When CuAgIn4Sb2Se4 (C222) is calculated with r2SCAN, the mixing enthalpy with respect to I-4m2 CuIn2SbSe2 and I-4m2 AgIn2SbSe2 is -3.248 meV/atom.